Rb₂BiPaO₆ in Fm-3m was studied in r2SCAN+rVV10, where its E_f equals -2.39 eV per atom.
Within r2SCAN+rVV10, Sn₂TeI₂ in R-3m is found to have a crystal density of 5.54 g/cm3, a formation energy ΔEcp relative to the most competing phases of 13 meV per atom and an atomisation energy per atom of 2.88 eV per atom.
Within DFT-r2SCAN, Te₆O₁₁Cl₂ in P2₁ is found to have a crystal density of 5.00 g/cm3, a formation energy ΔEcp relative to the most competing phases of 34 meV per atom and an atomisation energy per atom of 3.50 eV per atom. Experiment gives Te6O11Cl2 (Cmcm) a density of 5.52 g/cm³ (X-ray density).
Within DFT-HSE06, Zr5F16 in P4/nnc is found to have an E_f of -3.63 eV per atom.
Within DFT-r2SCAN, ScCo₂B₂ in I4/mmm is found to have an E_f of -0.56 eV per atom.
Within DFT-r2SCAN, Pd₂As in Cmc2₁ is found to have a total solar absorptance of a smooth, flat surface of 39 %, a plasmonic quality factor −ε1/ε2 at 532 nm of 0.18, an optical reflectivity at a wavelength of 532 nm of 55 %, a T_vis (daylight, 10 nm thick film) of 24 % and a difference in %R between polarizations (λ = 532 nm) of 5 points.
Within DFT-r2SCAN, Na₂Hg₃PbBi₄ in P4/mmm is found to have a total solar absorptance of a smooth, flat surface of 31 %, a plasmonic quality factor −ε1/ε2 at 633 nm of 0.50, an optical reflectivity at a wavelength of 633 nm of 64 %, a T_vis (daylight, 10 nm thick film) of 21 %, a difference in %R between polarizations (λ = 633 nm) of 20 points and a ratio of the two largest principal plasma energies (smaller/larger) of 1.
Nb₃Te₄ in P6₃/m was studied in r2SCAN+rVV10, where its crystal density equals 7.20 g/cm3, its formation energy ΔEcp relative to the most competing phases equals -33 meV per atom, its atomisation energy per atom equals 4.89 eV per atom and its DOS at EF equals 0.48 per eV per atom.
AlAsSe₃ in Cmc2₁ (start: r²SCAN) was studied in G₀W₀@r2SCAN, where its minimum direct gap from r²SCAN-based G₀W₀ equals 2.19 eV and its difference between the direct and fundamental band gaps (G0W0 from r2SCAN) equals 0.35 eV.
MoGeSi in I4mm was studied in DFT-r2SCAN, where its ρ(300 K) equals 18.5 μΩ-cm.
Cu₂SiSe₃ in Cc was studied in DFT-r2SCAN, where its E_f equals -0.35 eV per atom.
Within derived from G₀W₀@r2SCAN, baddeleyite-type titanium(IV) oxide (gap: G0W0, wavelength: 315, thickness: 500) is found to have a computed G₀W₀ quasiparticle band gap of 3.81 eV. When TiO2 (phase not stated) is measured, the band gap is 3.03 eV (0 K).